compound; symmetry; system; functional; remark; result
(010) monoclinic CoTiRhSe4 surface; Cm, No. 8; 8.7 Å film; DFT (PBEsol); -; "density of states within about 0.2 eV of the Fermi level 0.625 states/eV per atom; spin polarisation near the Fermi level 1.48 %; largest spin moment on one atom 0.559 μB"
(100) orthorhombic Al2PAs surface; Pca21, No. 29; 13.6 Å film; DFT (LDA); -; computed band gap 1.23 eV
Zn2SSe; Pmc21; neutral Zn vacancy (site 1 of 4), 32-atom cell, from the pure elements; DFT (PBEsol); doubtful; defect formation energy 3.28 eV
triclinic YZrSe3; P-1, No. 2; neutral missing Zr atom, 30-atom cell, from the pure elements; TM; doubtful: it includes the strain energy of another functional's geometry; defect formation energy 1.89 eV
hexagonal CaHgSn; P63mc, No. 186; -; MS-B86bl; doubtful: it includes the strain energy of another functional's geometry; energy of formation -0.62 eV/atom
SnSeTe; C2/m; (110) surface, 3.8 Å film; DFT (PBEsol); -; electron affinity 4.70 eV
trigonal ZrHf2Se6; P-31m, No. 162; -; rev-vdW-DF2; -; "elastic constant C44 12.60 GPa; Poisson's ratio (Hill average) 0.210"
monoclinic TiNb11; P2/m, No. 10; -; HSEsol; -; computed band gap 0.00 eV
monoclinic Zr2VSe6; C2/m, No. 12; -; HSE06+D3(BJ); doubtful: the cells may be in different spin or electronic states, so their differences needn't come from the stated change; net moment 0.11 μB/atom
monoclinic WMoS3Se; C2/m, No. 12; two-dimensional crystal, 3 layers; HSEsol; doubtful; electron affinity 3.90 eV
Cu3Ag4AuAl; Cm; -; hybrid DFT (HSE06); -; "density of states within about 0.4 eV of the Fermi level 0.242 states/eV per atom; energy of mixing from Ag4Au4Al and Cu4Ag4Al in the Cm structure -10.54 meV/atom"
orthorhombic Co4Al3Ge; Pmmm, No. 47; -; DFT (r2SCAN); -; "density of states within about 0.4 eV of the Fermi level 0.388 states/eV per atom; spin polarisation near the Fermi level 44.37 %; largest spin moment on one atom 0.656 μB"